{"formula": "SrTiO3-based perovskite alloy with 1 Zn on the Ti sublattice and 2 La on the Sr sublattice per 8 formula units", "case": "stress-free P1 cell, most stable ordering found, pseudocubic frame with a ≤ b ≤ c", "xc": "PBEsol on r²SCAN+rVV10 geometries", "remark": "not checked against measurements", "mean Born effective charge of O along a [e]": -3.00, "mean Born effective charge of O along b [e]": -3.04, "mean Born effective charge of O along c [e]": -3.03}